Simulation summary

Calculations on LuRh₅ (space group P6/mmm) with r²SCAN yield a crystal density of 11.65 g/cm3, a ΔE vs. competing phases of 112 meV/atom, a cohesive energy of 5.54 eV per atom and a DOS at the Fermi level of 1.16 per eV per atom. With r²SCAN, we obtain for Si₂B₂O₇ (space group C2) a crystal density of 2.07 g/cm3, a ΔE vs. competing phases of 42 meV/atom and a cohesive energy of 6.54 eV per atom. With r²SCAN, we obtain for Ba4PbBi2 (space group I-42d) a crystal density of 6.33 g/cm3, a ΔE vs. competing phases of 82 meV/atom, a cohesive energy of 3.20 eV per atom and a DOS at the Fermi level of 0.23 per eV per atom. Calculations on BaHgF₄ (space group I4/mcm) with r²SCAN yield a crystal density of 6.42 g/cm3, a ΔE vs. competing phases of 26 meV/atom and a cohesive energy of 3.88 eV per atom.